Computed values

formula, method, electron barrier height [eV]
Au(111) deposited on spinel-structured MgAl2O4(001), r²SCAN+rVV10 with HSE06 band edges, 3.93
In(101) on ZnGa2O4(001) (spinel structure), r²SCAN+rVV10 with HSE06 band edges, 0.51